According to ωB97M-V/SMD//B3LYP-D4 with 12 explicit outer waters, [MoO(C2O4)(OH)(H2O)2](aq) (octahedral, doublet, ligand bound by 2 carboxyl O; ligand, in any protonation state: oxalate) has a sum of IAO charges on the outer-shell water molecules of 0.29 e.

At the ωB97M-V/SMD//B3LYP-D4 with 12 explicit outer waters level, Sr(C10H12N2O8)(H2O)3²⁻ (aq) (tricapped trigonal prismatic, singlet, ligand bound by 2 amine N and 4 carboxyl O; ligand, in any protonation state: ethylenediaminetetraacetate) shows a sum of IAO charges on the outer-shell water molecules of -0.50 e.

According to ωB97M-V/SMD//B3LYP-D4 with 12 explicit outer waters, [Ir(C3H2O4)(H2O)4]⁺ in aqueous solution (octahedral, singlet, ligand bound by 2 carboxyl O; ligand, in any protonation state: malonate) has a sum of IAO charges on the outer-shell water molecules of 0.50 e.

At the ωB97M-V/SMD//B3LYP-D4 with 12 explicit outer waters level, the aqueous species Ru(C2H8N2)2(H2O)2²⁺ (octahedral, singlet, ligand bound by 4 amine N; ligand, in any protonation state: ethylenediamine) shows a sum of IAO charges on the outer-shell water molecules of 0.26 e.

At the ωB97M-V/SMD//B3LYP-D4 with 12 explicit outer waters level, [Zn(C5H7NO4)(H2O)4](aq) (octahedral, singlet, ligand bound by 1 amine N and 1 carboxyl O; ligand, in any protonation state: L-glutamate) shows a sum of IAO charges on the outer-shell water molecules of -0.18 e.

At the ωB97M-V/SMD//B3LYP-D4 with 12 explicit outer waters level, [TiF(OH)(H2O)4]⁺ in aqueous solution (octahedral, doublet) shows a sum of IAO charges on the outer-shell water molecules of 0.37 e.

At the ωB97M-V/SMD//B3LYP-D4 with 12 explicit outer waters level, [Mn(NH3)5(H2O)]3+ in water (octahedral, quintet) shows a sum of IAO charges on the outer-shell water molecules of 0.44 e.

At the ωB97M-V/SMD//B3LYP-D4 with 12 explicit outer waters level, [WO2(C3H4O3)(OH)(H2O)]− in water (octahedral, singlet, ligand bound by 1 alcohol O and 1 carboxyl O; ligand, in any protonation state: L-lactate) shows a sum of IAO charges on the outer-shell water molecules of -0.15 e.